Task: estimate the rev-vdW-DF2 result for splitting of chemisorbed Al(CH3)2ClF into adsorbed Al(CH3)2F and a chlorine adatom on Al-terminated RuAl(100).
Answer: transition-state Al–Cl bond length for the bond being broken 3.30 angstrom, imaginary frequency of the transition state (magnitude, rigid slab) 29 1/cm, net Bader charge of the adsorbate at the transition state -1.19 e and ZPE difference between transition state and initial state -0.01 eV

Q: What does ωB97X-D3(BJ) give for gaseous iPrCpH (name: 1-isopropylcyclopentadiene)?
A: The Hirshfeld group charge of each CH3 is 0.01 e, the least positive CH fragment charge (Hirshfeld) is -0.03 e, the max. signed Hirshfeld charge on one CH group is 0.01 e, the partial charge (Hirshfeld) of the C not bound to any H is -0.01 e and the Hirshfeld group charge of CH2 is 0.05 e.

Q: What does r2SCAN+rVV10 give for wurtzite Ga0.75Sc0.25N with In on 2.08% of the cation sites (stress-free, one quasi-random Ga35Sc12InN48 cell) (remark: not checked against measurements)?
A: The a-axis length is 3.273 angstrom and the cell parameter c is 5.207 angstrom.

Q: What does DFT-r2SCAN give for rs-AlN with 50 cation% Sc (stress-free, one quasi-random Al24Sc24N48 cell) (remark: the same calculation in r2SCAN+rVV10 missed its lab check)?
A: The ΔE vs. wurtzite (B4) is 39.4 meV per formula unit.

Q: What does rev-vdW-DF2//r2SCAN+rVV10 give for Si0.5Ge0.5(100)-(2×1) with H-capped dimers (one H per dimer atom) and adsorbed Co(CO)3(NO) (coverage 0.82 per nm², intact) (remark: not checked against measurements; one random arrangement of the alloy)?
A: The E_ads (negative for stable adsorption) is -0.28 eV.

Q: What does CCSD(T)//PBE0-D3(BJ) give for the gas-phase reaction Sr(OtBu)2 → Sr(OH)(OtBu) + Me2C=CH2 (remark: not checked against measurements)?
A: The single-step barrier height in enthalpy at 298 K is 254.4 kJ mol⁻¹.

Q: What does DFT-HSE06 give for a vanadium-on-C substitution in 3C-silicon carbide in F-43m, no. 216?
A: The nearest-neighbour distance dNN of V (neighbour: C), charge +3 is 1.99 angstrom, the V off-site displacement, q = +3 is 1.55 angstrom, the nearest-neighbour distance dNN of V (neighbour: C), charge +2 is 2.01 angstrom, the V off-site displacement, q = +2 is 1.49 angstrom, the nearest-neighbour distance dNN of V (neighbour: C), charge +1 is 2.12 angstrom and the V off-site displacement, q = +1 is 1.30 angstrom.

Q: What does rev-vdW-DF2 give for Zn substituting for one Ta atom in the first layer of the Ta(110) surface (remark: this method missed its lab check on pure metals)?
A: The ΔE_sub (Zn from Zn(s), Ta to Ta(s)) is -0.30 eV and the energy change on moving the impurity to this site from an equivalent site 4.6 Å below the surface is -0.67 eV.

Task: estimate the DLPNO-CCSD(T)/CBS//B3LYP-D4 plus ωB97M-V/SMD solvation result for the aqueous cleavage of the B-O bond of [B(OH)F2-OSiH3]⁻ (a cluster model of borosilicate glass) by HF with H3O⁺ (3 further explicit waters, etchant at 1 mol/L, its parts already together, dissociative path) (remark: this method missed its lab check).
Answer: Δ‡G at 25 °C (greatest increase from the reactants or any preceding local minimum) 38.5 kJ mol⁻¹ and common logarithm of the transition-state theory (TST) rate per bond per second with 1 molar pre-associated etchant at 25 °C 6.0

Q: What does r2SCAN with HSE06 band edges give for a Be-on-Al substitution in CuAu-I Ga0.5Al0.5As (an ordered alloy, with the pure elements as reservoirs) (remark: not checked against measurements)?
A: The formation energy (EF = Eg/2) is 0.72 eV and the energetically most favorable charge state, Fermi level halfway between VBM and CBM is -1 e.

Task: estimate the r2SCAN+rVV10 result for the 5-cation-layer free-standing (111) slab of cubic P-43m HfO2 (with 2 × (O replaced by NH) on each face per 44 Å² cell) (remark: not checked against measurements).
Answer: E(parent bulk) − E(monoclinic P21/c bulk) 152.1 meV per cation

Task: estimate the HSE06 on r2SCAN geometries result for an O atom (neighbours Zn at 1.89 Å (which has 4 O), In at 2.04 Å (5 O), In at 2.17 Å (5 O); 2.78 Å from the defect) at an O vacancy (charge +1; the missing O was bonded to 3 In and 2 Zn; nearest metals Zn at 1.8 Å, In at 2.2 Å, In at 2.4 Å, Zn at 2.5 Å and In at 2.7 Å) in amorphous In-Zn oxide (In:Zn = 1:2) (remark: a learned potential made the glass; it may ionize in a larger cell; this form is never the stable one in HSE06).
Answer: spin-up minus spin-down s-electron count in the atomic PAW sphere 0.003 electrons and p contribution to the atom's net spin in its projector augmented-wave (PAW) sphere 0.034 electrons

Q: What does r2SCAN+rVV10 give for tricarbonyl(1,3-cyclohexadiene)ruthenium adsorbed on bare C54-TiSi2(001) (1.57 nm² cell) (remark: not checked against measurements; includes a rearrangement of the surface; the adsorbed molecule has a nearly broken bond; the slab has a lower form)?
A: The E_ads of the molecule (negative = bound) is -3.22 eV.

Q: What does ωB97M-V/C-PCM//B3LYP-D4 give for the aqueous cleavage of the Al-Sb bond of Al(OH)2(H2O)-SbH2 (a cluster model of AlSb) by H3PO4 (3 further explicit waters, etchant at 1 mol/L, a path on which the metal first binds the new group) (remark: this method missed its lab check; the metal has fewer neighbors than in many solids, so may react far more easily than its film; the metal may hold too few waters; ωB97M-V's barriers on metals are below measured ones)?
A: The Δ‡G at 25 °C (greatest increase from the reactants or any preceding local minimum) is 41.4 kJ mol⁻¹ and the log10 of the Eyring rate constant per bond (s⁻¹) at 25 °C and 1 M etchant is 5.5.

Q: What does DFT-PBEsol give for polar orthorhombic ZrO2 (space group 29) with a cation-site Ce fraction of 6.25% ((001) film at 0% biaxial strain, one quasi-random Zr30Ce2O64 cell, lowest unconstrained path found for polarization reversal in 32 formula units) (remark: not checked against measurements)?
A: The ΔEsw (switching barrier) is 31.1 meV per formula unit.

Task: estimate the r2SCAN+rVV10//rev-vdW-DF2 result for the reaction Ir(CH2CHCHCH2)(Cp)* → Ir(Cp)* + CH2CHCHCH2* on Ir(111) (remark: this method puts whole depositions too far uphill).
Answer: ΔE of reaction with adsorbates at infinite separation -3.39 eV

Q: What does rev-vdW-DF2 give for solid Mg(C2H12B2N)2(thf) (C2H12B2N has SMILES [BH3-][N+]([BH3-])(C)C) (molecular crystal, space group Cc, 2 formula units per primitive cell)?
A: The crystal density is 0.976 g/cc and the length of the crystallographic unique axis is 16.711 angstrom.

Task: estimate the optB88-vdW//rev-vdW-DF2 result for Mo(111) with an adlayer of Br atoms (1.2 nm² cell) (remark: the surface itself rearranges; at best metastable in rev-vdW-DF2).
Answer: mean reaction energy per adsorbate for forming the adlayer from Br2(g), at 11.6 nm⁻² -1.86 eV

Task: estimate the ωB97M-V/SMD//B3LYP-D4 result for the aqueous cleavage of the Al-O bond of [Al(H2O)5-OH2]³⁺ by water (3 further explicit waters, in pure water, water exchange) (remark: this method missed its lab check; continuum solvation is poor at so high a charge; ωB97M-V's barriers on metals are below measured ones).
Answer: Δ‡G at 25 °C (greatest increase from the reactants or any preceding local minimum) 58.8 kJ mol⁻¹ and lg(k/s⁻¹) per bond from Eyring theory in pure H2O at 25 °C 2.5

Task: estimate the HSE06 on r2SCAN+rVV10 geometries result for wurtzite Al0.67Sc0.33N doped with 16.7% Ga on the cation sites ((0001) film at -3% biaxial strain, one quasi-random Al24Sc16Ga8N48 cell, uniform polarization reversal through the layered hexagonal structure).
Answer: calculated bandgap energy (at the transition state) 3.1 eV

Task: estimate the DFT-r2SCAN result for an In atom (with a share of the trapped electrons; neighbours O at 2.10, 2.10, 2.14, 2.29 and 2.32 Å; nearest metal Ga at 2.99 Å; 2.0 Å from the defect) at an O vacancy (charge 0; the missing O was bonded to 3 In and 1 Zn; nearest metals In at 1.4 Å, In at 2.0 Å, In at 2.7 Å, Zn at 2.7 Å and Ga at 3.1 Å) in non-crystalline InGaZnO4 formed by cooling at 3 kelvin per picosecond (remark: such values missed their lab check, which had only other elements; a learned potential made the glass; it may ionize in a larger cell).
Answer: ¹¹⁵In quadrupolar coupling constant C_Q 68 MHz and electric field gradient asymmetry parameter 0.66

Q: What does rev-vdW-DF2//r2SCAN+rVV10 give for the removal of one surface atom as H2O(g) on initially bare MgO(100), after adsorbing 2.8 HBr per nm² (1.41 nm² cell) (remark: not checked against measurements; a rebuilt layer, which a real surface needn't reach; an upper bound)?
A: The ΔE_removal at the most favorable site found, with any ligands drawn from the surface is 1.83 eV.

Task: estimate the ωB97M-V//r2SCAN+rVV10 result for the reaction Zn(OH)* + F* + H2O(g) → Zn(OH)2* + HF(g) at a top Zn atom (originally bonded to 4 F and 1 O) on fluorinated wurtzite ZnO(10-10), with 11.9 F per nm² (1.34 nm² cell) (remark: not checked against measurements; the surface is metastable, as it has a lower form).
Answer: energy change on ligand uptake 0.08 eV

Q: What does a collision-limit estimate on ωB97M(2)//PBE0-D3(BJ) give for the gas-phase reaction PMe2(NHtBu) → PMe2 + NHtBu (remark: not checked against measurements)?
A: The log10 k∞ (s⁻¹), upper bound, 200 °C is -15.9, the log10 k∞ (s⁻¹), upper bound, 300 °C is -9.6 and the log10 k∞ (s⁻¹), upper bound, 400 °C is -5.2.